Simulation summary

Within PBEsol, AgAu3Ga4O8 [R-3m] (remark: without LO-TO splitting) is found to have a maximum zone-center phonon frequency (no LO-TO splitting) of 662 cm-1.

FeCo10Ni [Pmm2, No. 25] was studied in PET-OMat-S (machine-learned potential) (remark: without LO-TO splitting), where its maximum zone-center phonon frequency (no LO-TO splitting) equals 284 cm-1.

Within PBEsol, ScNi2TaO6 [R3, No. 146] (remark: without LO-TO splitting) is found to have a maximum zone-center phonon frequency (no LO-TO splitting) of 736 cm-1.

Within PET-MAD-S 1.6 (machine-learned potential), Mg3Hg2S5 [I-4m2, No. 119] (remark: without LO-TO splitting) is found to have a maximum zone-center phonon frequency (no LO-TO splitting) of 382 cm-1.

Na2InBiBr6 [R3, No. 146] was studied in PBEsol (remark: without LO-TO splitting), where its maximum zone-center phonon frequency (no LO-TO splitting) equals 156 cm-1.

Within PET-MAD-S 1.6 (machine-learned potential), L12 TiAl3 (remark: without LO-TO splitting) is found to have a maximum zone-center phonon frequency (no LO-TO splitting) of 362 cm-1.

ScAuHg [P4/mmm, No. 123] was studied in PBEsol (remark: without LO-TO splitting), where its maximum zone-center phonon frequency (no LO-TO splitting) equals 234 cm-1.

Within MACE-MPA-0 (machine-learned potential), Be3Cd3SeTe5 [P3m1] (remark: without LO-TO splitting) is found to have a maximum zone-center phonon frequency (no LO-TO splitting) of 498 cm-1.